{"compound": "gas-phase dissociation AsMe2(SiMe3) → AsMe(SiMe3) + CH3", "method": "CCSD(T)//ωB97X-D3(BJ)", "remark": "not checked against measurements", "bond dissociation energy at 0 K [eV]": 2.67}
{"compound": "monoclinic zirconium oxide", "space_group": "#14", "system": "magnesium replacing zirconium paired with chlorine replacing oxygen, charge -2, spin 1/2, on the O site with 3 Zr at a mean 2.09 Å, about C1 symmetry, nucleus: Zr with 7 O at 2.07 to 2.27 Å, 3.18 Å from the atom with the most spin", "method": "DD-PBE0 on HSE06 geometries", "remark": "hardly checked against measurements for such a metal; much of the isotropic part may be the PAW potential's error; the isotropic part is numerically unsure by about 3 MHz; the orbital term is left out, and may be large; the isotropic part lacks core polarization", "⁹¹Zr isotropic hyperfine coupling constant [MHz]": 35.1}